DFT results

With RPBE, we obtain for the (0001) face of Ti4CH3 in R-3m, rhombohedral (remark: on the Ti side of (0001), nearest to Ti) an E_a(N2(g) dissociative adsorption, RPBE) of 0.02 eV.